Simulation summary

Fe3Ge (space group Pm-3m), (111) surface, 8.3 Å film | GGA-PBEsol | total magnetic moment per atom 1.66 μB per atom